Calculated properties

tetragonal strontium titanate, titanium-site rhenium (Re_Ti), charge +2, spin 1/2, about C1 symmetry, nucleus: Re with 6 O at 1.84 to 1.96 Å, part of the defect and with the most spin | DFT-HSE06 (remark: some of the distortion may be the host's own) | net spin on the atom (in its Voronoi cell): 0.655 electrons | net s spin on the atom (in its PAW sphere): 0.006 electrons | net p spin on the atom (in its PAW sphere): 0.005 electrons | net d spin on the atom (in its PAW sphere): 0.687 electrons
cubic yttrium oxide, vacancy–aluminum defect pair (V_O–Al_Y), -1 charge state, spin-1/2, at the Y site with 6 O neighbors at an average distance of 2.28 Å, near-C1 symmetry | DD-PBE0 on HSE06 geometries | net spin on all the Al atoms: 0.11 electrons | net spin on all the O atoms: 0.27 electrons | net spin on all the Y atoms: 0.62 electrons
isolated Pt adatom on strained Ru(0001) (in-plane εxx = εyy = −3%) | DFT-PBEsol (remark: not checked against measurements) | hopping diffusion barrier in the easiest direction: 0.210 eV
Ta₂N (ditantalum nitride) (#162), boron diffusing interstitially, B on a N site with the N atom pushed out at rest, highest saddle for 3D diffusion, B coordinated by 5 Ta, host N displaced from lattice sites | DFT-r2SCAN | shortest B-Ta distance: 2.01 Å | distance of B from the nearest ideal N site (a vacated one): 1.46 Å | length of B's hop: 2.23 Å
splitting of the Si–N linkage of Si(NHSiH₃)₃-NH₂ (a molecular model of silicon nitride) by a pair of HF molecules in aqueous media, microsolvated by 3 additional H2O, c(preassociated etchant) = 1 mol/L, associative path | r2SCAN-D4/SMD//B3LYP-D4 (remark: this method missed its lab check; ωB97M-V's Si-N barriers are far below those from measured etch rates) | Gibbs energy barrier at 25 °C (largest rise from the reactants or any minimum reached first): 28.0 kJ/mol | log10 of the Eyring rate per bond in s⁻¹ (25 °C, 1 mol/L of preassociated etchant): 7.9
wurtzite GaN (P63mc), O on N's site next to interstitial H, net spin 1 μB at charge +1 and 0 μB at charge 0, in a metastable form at charge 0 | DFT-r2SCAN (remark: one charge is never the lowest (negative U); the pair isn't bound at some charges; one charge would lose its carrier to a band; such barriers missed their lab check, and real ones can be far lower) | classical capture barrier from the configuration-coordinate curves (electron capture at charge +1): 0.20 eV | classical capture barrier from the configuration-coordinate curves (hole capture at charge 0): 0.78 eV
bare Ta(110), C atom (in C2H5; bonded to 3 H and C, and to Ta of the surface) of reacted GaEt3 (split into C2H5Ga (on Ta), C2H5 (on Ta), C2H4 (on Ta) and H (on Ta)), coverage 0.81 per nm² | PBEsol ΔSCF on r2SCAN+rVV10 geometries (remark: not checked against measurements; other products may be lower) | core-level C 1s binding-energy shift (relative to C bonded to 3 H and C in gaseous GaEt3, after adding the adsorbate-free surface's work function): -0.25 eV
non-crystalline Ga-Zn oxide of metal composition Ga:Zn = 2:1, Zn atom (bonded to 4 O; 2.52 Å from the defect) at interstitial H (charge -1; as a hydroxyl; nearest metals Ga at 2.5 Å, Zn at 2.5 Å, Ga at 2.5 Å, Ga at 2.7 Å and Ga at 2.8 Å) | DFT-r2SCAN (remark: such values missed their lab check; a learned potential made the glass; metals trap two of the electrons) | quadrupole coupling C_Q of ⁶⁷Zn: -13.3 MHz | field-gradient asymmetry η: 0.30
charge-neutral 180° domain wall in single-layer SnGeTe₂ of the SnS type, Ge and Te above and Sn and Te below, two domain walls in 10 unit cells, started at a row with the metal on top | DFT (LDA) (remark: not checked against measurements; the wall may be at a saddle, and functionals differ widely) | wall energy (negative if stripes are preferred): 19.44 meV/Å | wall width (from the steepest gradient between rows): 10.6 Å | peak polar displacement between the walls as a share of the uniform layer's: 0.91
AlN (aluminum nitride), vacancy–silicon defect pair (V_Al–Si_Al), charge 0, spin 1, about C1 symmetry, nucleus: N with 3 Al at 1.86 to 1.89 Å, 3.51 Å from the atom with the most spin | r2SCAN on HSE06 geometries | quadrupole coupling eQVzz/h of ¹⁴N: 4.97 MHz | net spin on the atom (in its Voronoi cell): 0.754 electrons
an O vacancy near the interface of amorphous Al2O3 on amorphous SiO2, 5.2 Å into the amorphous Al2O3 from interface 1, total charge 0, reaction: among the atoms of the O vacancy + H2, a step that breaks Al-O, Al-H, Al-H, Al-O, Al-H and Al-O and forms Al-O, Al-O, Al-O and Al-H | r2SCAN+rVV10 + transition-state theory with a kT/h prefactor (remark: one path at one site in one model; a more direct path may be much lower; more than one step, with one saddle converged; not checked against measurements) | log10 of the zero-point-corrected forward rate per second (at 125 °C): 1.3 | log10 of the zero-point-corrected forward rate per second (at 400 °C): 6.3
gaseous BOCl2, name: dichlorooxoboron | binary-encounter-Bethe (BEB) theory on G0W0 levels//ωB97X-D3(BJ) (remark: this method missed its lab check) | peak total electron-impact ionization cross section: 9.24 Å²
substitutional C on the Si site with added H near the SiO₂/4H-SiC{0001} interface, distance from interface 2 1.4 Å, within 4H-SiC, (000-1) C-face in contact with SiO₂ | HISS (remark: one site in one model; a metastable level in HSE06; includes a wider rearrangement of the stack; its depth differs with its charge; the same calculation in HSE06 missed its lab check) | transition level above valence band of 4H-SiC (+3/+2): 1.38 eV
(-111) facet of monoclinic HfO₂ hydroxylated to 2.3 terminal and 2.3 bridging OH sites per nm², band of the Hf-O stretch of OH bonded to two Hf (mixed with the antisymmetric Hf-O stretch of O bonded to three Hf and Mo; one mode per cell) at the reacting site after the step O-H* + MoF6 → O-MoF5* + HF, in-plane cell area of 1.3 nm² | rev-vdW-DF2 (remark: such values missed their lab check in r2SCAN+rVV10; other bonds also changed, which the equation doesn't show; the product may have lower forms; less sure, as it couples to atoms that were held) | harmonic wavenumber: 568 cm-1
Cs dissolved interstitially in amorphous silicon nitride SiN:H with 20% H, charge state +1, averaged over cells | DFT-r2SCAN (remark: the glass is a bond-switching model) | strain energy of the glass (at the transition state of migration): 2.98 eV
Ge (germanium), phosphorus–aluminum defect pair (P_Ge–Al_Ge), lowest-energy configuration for each charge state | DFT-HSE06 | change in formation energy at a hydrostatic volume change of -1.5% (charge 0): -22 meV | change in formation energy at a hydrostatic volume change of +1.5% (charge 0): 21 meV | change in formation energy at -2% biaxial strain in the (001) plane in the most favourable orientation (charge 0): -44 meV | change in formation energy at +2% biaxial strain in the (001) plane in the most favourable orientation (charge 0): 31 meV | change in formation energy at -1% strain under uniaxial stress along [110] in the most favourable orientation (charge 0): -11 meV | change in formation energy at +1% strain under uniaxial stress along [110] in the most favourable orientation (charge 0): 7 meV